At the HSE06 on r²SCAN geometries level, an additional rhodium atom in the amorphous SrTiO₃ matrix (-1 charge state, Fermi level at the middle of the gap, averaged over supercells using the most stable site in each) (remark: not checked against measurements; a learned potential made the glass) shows an E_sol (ref. free Rh atom) of -1.17 eV.
At the r²SCAN+rVV10 level, one NO molecule in non-crystalline TiSi₂O₆ (lowest-energy site in one cell, centered 2.93 Å from the nearest atom of the pristine glass, shortest contact N–Ti 2.46 Å) (remark: not checked against measurements; a learned potential made the glass; the search can miss sites where the gas takes an electron or reacts) shows a solution energy (relative to the free gas, negative if bound) of -0.56 eV and a zero-point vibrational energy (ZPVE) correction to the solution energy of 0.04 eV.
According to r²SCAN+rVV10 on r²SCAN geometries, an extra Y atom in amorphous hydrogenated SiC (SiC:H) containing 42% H (+3 charge state, Fermi level at the middle of the gap, averaged over supercells using the most stable site in each) (remark: not checked against measurements; the glass is a bond-switching model; the glass settled further in some cells) has an E_sol vs. bulk Y of 3.85 eV and an E_sol (ref. free Y atom) of -0.48 eV.
According to RPBE on r²SCAN geometries, an additional hafnium atom in the amorphous W₂C matrix (relaxed from the largest voids, site-averaged) (remark: not checked against measurements; a learned potential made the glass; an estimate, as the glass settled further at some sites; the glass settled further at some sites) has an E_sol vs. bulk Hf of 0.10 eV.